adsorbate-free Pt (111) facet, N atom (in C5H16NSi2; bonded to H and 2 Si, and to Pt of the surface) of reacted SiMe3(NHSiMe3) (split into C5H16NSi2 (on Pt) and CH3 (on Pt)), coverage 0.94 per nm² | PBEsol ΔSCF on r²SCAN+rVV10 geometries (remark: its lab check passed, but had no case like this; other products may be lower) | N 1s binding energy (referenced to the Fermi level, calibrated to one measured line): 397.96 eV
bare (111)-oriented Ir, band of the antisymmetric deformation of CH3 bonded to Ir (2 modes per cell) at the reacting site before the step Me* → CH2* + H* (earlier: Me is adsorbed alone), 1.0 nm² cell | PBEsol (remark: not checked against measurements) | infrared band strength per cell for out-of-plane polarisation: 0.0 km/mol
monoclinic HfO2 in P21/c, Ti on Hf's site next to interstitial N, charge +2, spin 1/2, about C1 symmetry, nucleus: O with 1 N at 1.35 Å, 1 Ti at 2.18 Å and 2 Hf at 2.30 to 2.43 Å, 1.35 Å from the atom with the most spin | PBEsol on HSE06 geometries | ¹⁷O A_iso: -7.01 MHz | anisotropic part b of the ¹⁷O hyperfine interaction (A∥ = a_iso + 2b): -25.3 MHz | e²qQ/h for ¹⁷O: -10.3 MHz | net unpaired spin inside the atomic Voronoi polyhedron: 0.144 electrons
bare β-Si3N4(0001), C atom (bonded to H and 2 C; C-C 1.36 to 1.42 Å; one of 2 alike) of intact adsorbed HfCp(NMe2)3, coverage 0.67 per nm² | r²SCAN+rVV10 (remark: the surface is metastable, as it has a lower form; partly dissociated, with a bond stretched by over 18%; at best metastable, as a reacted form is lower) | C–H bond length: 1.08 Å | Δz above the uppermost heavy atom of the adsorbate-free surface: 2.6 Å
amorphous Ga-Zn oxide (Ga:Zn = 1:1), O atom (neighbours Ga at 1.84 Å (which has 4 O), Zn at 2.01 Å (4 O), Zn at 2.04 Å (4 O), Ga at 2.22 Å (5 O)), defect-free, quenched sample 7, 1 eV broadening, energy scale calibrated to ZnO's measured peak | r²SCAN with a full core hole (remark: not checked against measurements; a learned potential made the glass) | O K-edge absorption cross section at the 1st of 3 peaks: 1.19 Mb | absolute height of the 2nd of 3 peaks in the oxygen K-edge absorption spectrum: 0.81 Mb | peak absorption cross section σ_peak at the oxygen K edge (3rd peak out of 3): 0.46 Mb
BuSH adsorbed on bare monoclinic ZrO2(-111), coverage 0.75 per nm², reacted: split into C4H9S (on Zr) and H (on O), 1 S-H bond opened | HSE06-D3//r²SCAN+rVV10 (remark: not checked against measurements; other products may be lower) | reaction energy for chemisorption from the gas, with reaction at the surface (negative = exothermic): -1.95 eV
amorphous In-Ga-Zn-O (In:Ga:Zn = 1:3:2), O atom (bonded to 2 Ga and 1 Zn at 1.82 to 2.00 Å), defect-free, quenched sample 8 | r²SCAN with semicore states (remark: such values missed their lab check; a learned potential made the glass) | C_Q (e²qQ/h) of ¹⁷O: 5.58 MHz
α-cristobalite SiO₂(101) slab with single (Q3) silanols at a coverage of 4.9 nm⁻², C atom (in C8H19HfN2O2; bonded to 3 H and N; one of 2 alike) of the adsorbed product of the step O-Hf(NEtMe)3* + AcOH → O-Hf(NEtMe)2(OAc)* + HNEtMe (earlier: Hf(NEtMe)4 binds at O-H and loses NEtMe as HNEtMe), coverage 0.61 per nm² | r²SCAN ΔSCF on r²SCAN+rVV10 geometries (remark: not checked against measurements; the product may have lower forms) | C 1s core-level shift (CLS) vs. C bonded to 3 H and N in gas-phase TEMAH, averaged over 4 such atoms: -0.22 eV | initial-state part of the C 1s shift relative to C bonded to 3 H and N in gaseous Hf(NEtMe)4, a mean over 4 such atoms: 0.14 eV | final-state relaxation contribution to the C 1s BE shift with respect to C bonded to 3 H and N in the gas-phase tetrakis(ethylmethylamido)hafnium molecule, averaged over 4 such atoms: -0.36 eV